First-principles data

r²SCAN gives Na6CoS4 in P63mc (at 300 K) a phonon frequency below which 50% of the heat is carried for a grain size of 100 nm of 52 cm⁻¹ and a phonon frequency below which 90% of the heat is carried for a grain size of 100 nm of 153 cm⁻¹.